DFT results

rhombohedral Ru2Cr2N (R-3m) by DFT-r2SCAN → logarithmic derivative of the magnetic moment with respect to volume 4.06, inverse volume compressibility 231 GPa
monoclinic Ni3Ba4C5 (C2/m) by DFT-r2SCAN → bulk modulus B0 59 GPa
orthorhombic CuHf2BaAs4 (Cmcm) by DFT-r2SCAN → ε′(633 nm) 7.0, Im(ε) at 633 nm 17
triclinic C34H26F2N10O4Pd (P-1) by r2SCAN+rVV10 → effective electron mass at 14° to the b* axis 4.4 m_0, electron effective mass at 10° from the c axis 23 m_0